Computed values

Calculations on V4MnRu in P4/mmm with SCAN yield a near-Fermi-level density of states (DOS, window half-width ≈ 0.2 eV) of 0.573 states/eV per atom.